O vacancy near the HfO$_{2}$/SiO$_{2}$/Si$_{0.75}$Ge$_{0.25}$(001) interface (Si$_{0.75}$Ge$_{0.25}$ strained to Si), 2.6 Å into the amorphous SiO2 from interface 1, the upper (001) face of Si0.75Ge0.25 against SiO2, total charge 0, reaction: among the atoms of Si-Si + H2O, a step that breaks Si-H and O-H and forms Si-H and O-H
functional: r²SCAN + harmonic transition-state theory
remark: one path at one site in one model; a more direct path may be much lower; only H's modes are counted; no tunnelling; not checked against measurements
forward-rate isotope ratio, H over D, at T = 125 °C: 1.1
forward-rate isotope ratio, H over D, at T = 400 °C: 1.2
hydrogen/deuterium rate ratio of the back reaction at 125 °C: 1.1
hydrogen/deuterium rate ratio of the back reaction at 400 °C: 1.2

interfacial Si dangling bond (O₂Si back-bonds) at the Si(111)/SiO$_{2}$ interface, 1.4 Å into the amorphous SiO2 from interface 1, total charge 0, reaction: Si-H + HF → Si-F + H2
functional: r²SCAN + harmonic transition-state theory
remark: one path at one site in one model; only H's modes are counted; no tunnelling; not checked against measurements
forward-rate isotope ratio, H over D, at T = 125 °C: 3.2
forward-rate isotope ratio, H over D, at T = 400 °C: 2.2

O vacancy near the a-Al$_{2}$O$_{3}$/monolayer-WSe$_{2}$ interface, 3.2 Å into the amorphous Al2O3 from interface 1, total charge +1, reaction: H in the O vacancy → the vacancy + H on a nearby anion
functional: r²SCAN+rVV10 + harmonic transition-state theory
remark: one path at one site in one model; an end point may not be fully relaxed; may include a change elsewhere in the stack; a higher saddle may be missing; only H's modes are counted; no tunnelling; not checked against measurements
forward-rate isotope ratio, H over D, at T = 125 °C: 0.7
forward-rate isotope ratio, H over D, at T = 400 °C: 0.9
hydrogen/deuterium rate ratio of the back reaction at 125 °C: 1.7
hydrogen/deuterium rate ratio of the back reaction at 400 °C: 1.5

a Si dangling bond (backed by three O) near the interface of SiO2 on Si0.75Ge0.25(110) strained to Si, 4.3 Å into the amorphous SiO2 from interface 2, total charge 0, reaction: Si-F + H2O → Si-OH + HF
functional: r²SCAN + harmonic transition-state theory
remark: one path at one site in one model; only H's modes are counted, with one too many at the saddle; no tunnelling; not checked against measurements
forward-rate isotope ratio, H over D, at T = 125 °C: 2.6
forward-rate isotope ratio, H over D, at T = 400 °C: 1.7
hydrogen/deuterium rate ratio of the back reaction at 125 °C: 1.9
hydrogen/deuterium rate ratio of the back reaction at 400 °C: 1.4

pristine Si-O bond near the interface of a HfO$_{2}$/SiO$_{2}$ stack on the Si(110) substrate, 1.0 Å into the amorphous SiO2 from interface 1, the upper (110) face of Si against SiO2, total charge 0, reaction: among the atoms of Si-O + H2O, a step that breaks O-H and forms O-H, O-Hf and Si-O
functional: r²SCAN + harmonic transition-state theory
remark: one path at one site in one model; a more direct path may be much lower; may include a change elsewhere in the stack; only H's modes are counted; no tunnelling; not checked against measurements
forward-rate isotope ratio, H over D, at T = 125 °C: 2.8
forward-rate isotope ratio, H over D, at T = 400 °C: 2.0
hydrogen/deuterium rate ratio of the back reaction at 125 °C: 3.4
hydrogen/deuterium rate ratio of the back reaction at 400 °C: 2.3

dangling bond of As3≡Ga• type near the GaAs(110)/HfO$_{2}$ interface, 1.0 Å into the GaAs from interface 1, the upper (110) face of GaAs against HfO2, total charge +1, reaction: Ga-H + H on an anion → bare Ga + H2
functional: r²SCAN + harmonic transition-state theory
remark: one path at one site in one model; the reactants have a lower arrangement; only H's modes are counted; no tunnelling; not checked against measurements
forward-rate isotope ratio, H over D, at T = 125 °C: 3.6
forward-rate isotope ratio, H over D, at T = 400 °C: 2.3

a C dangling bond (backed by three Si, a C adatom over a second-layer C) near the interface of nitrided SiO2 on the polar faces of 4H-SiC, 0.5 Å into the amorphous SiO2 from interface 1, the Si face, (0001), of 4H-SiC against nitrided SiO2, total charge -1, reaction: C-H + H in a bond of the channel → bare C + H2
functional: r²SCAN + harmonic transition-state theory
remark: one path at one site in one model; the bonds that change differ from those named; a lower spin state wasn't relaxed; only H's modes are counted; no tunnelling; the same calculation in HSE06 missed its lab check
forward-rate isotope ratio, H over D, at T = 125 °C: 5.4
forward-rate isotope ratio, H over D, at T = 400 °C: 2.7
hydrogen/deuterium rate ratio of the back reaction at 125 °C: 2.8
hydrogen/deuterium rate ratio of the back reaction at 400 °C: 2.3

an N vacancy near the interface of Si3N4 on the polar faces of Al0.25Ga0.75N, 5.3 Å into the amorphous Si3N4 from interface 2, the N face, (000-1), of Al0.25Ga0.75N against Si3N4, total charge +2, reaction: H in the N vacancy → the vacancy + H on a nearby anion
functional: r²SCAN + harmonic transition-state theory
remark: one path at one site in one model; a route with other bond changes is lower; only H's modes are counted; no tunnelling; not checked against measurements
forward-rate isotope ratio, H over D, at T = 125 °C: 2.0
forward-rate isotope ratio, H over D, at T = 400 °C: 1.6

a regular In-O bond near the interface of Al2O3 on In-terminated InP(001), 0.5 Å into the amorphous Al2O3 from interface 1, the upper cation-terminated (001) face of InP against Al2O3, total charge 0, reaction: In-O + H2 → In-H + H-O
functional: r²SCAN + harmonic transition-state theory
remark: one path at one site in one model; the bonds that change differ from those named; may include a change elsewhere in the stack; only H's modes are counted; no tunnelling; not checked against measurements
forward-rate isotope ratio, H over D, at T = 125 °C: 2.5
forward-rate isotope ratio, H over D, at T = 400 °C: 2.1

V_O near the m-HfO$_{2}$(001)/a-SiO$_{2}$ interface, 2.6 Å into the monoclinic HfO2 from interface 2, total charge +1, reaction: H in the O vacancy → the vacancy + H on a nearby anion
functional: r²SCAN + harmonic transition-state theory
remark: one path at one site in one model; only H's modes are counted; no tunnelling; not checked against measurements
forward-rate isotope ratio, H over D, at T = 125 °C: 0.9
forward-rate isotope ratio, H over D, at T = 400 °C: 1.1
hydrogen/deuterium rate ratio of the back reaction at 125 °C: 2.6
hydrogen/deuterium rate ratio of the back reaction at 400 °C: 2.0